Computed values

When Li2NbBiO6 (R3) is calculated with DFT (PBEsol), the theoretical band gap is 1.52 eV.
When zinc-blende GaN (F-43m) (-1.2% biaxial strain in the (110) plane) is calculated with HSE06@PBE, the theoretical band gap is 3.11 eV. In experiments on unstrained GaN (zincblende, F-43m), the band gap is 3.3 eV (0 K).